Computed values

Q: What does WC give for orthorhombic CaCdAsI in Pmm2, orthorhombic (remark: without LO-TO splitting)?
A: The highest Γ-point phonon frequency is 248 cm⁻¹.

Q: What does LDA give for rhombohedral CoFe in R-3m, rhombohedral (remark: doubtful: it includes the strain energy of another functional's geometry)?
A: The ΔE (vs. Cmmm phase) is 66.27 meV per atom.

Task: estimate the MACE-MPA-0 (machine-learned potential) result for trigonal Ga3SbAs2 in P3m1, trigonal.
Answer: G_Hill 26.39 GPa, E_Hill 67.65 GPa, C11 92.80 GPa, C12 32.83 GPa, C13 26.82 GPa and C33 106.9 GPa

Task: estimate the PBE+D3(BJ) result for MoTaS2Se2 in P-6m2.
Answer: average DOS within approximately ±0.2 eV of the Fermi level 0.449 states/eV per atom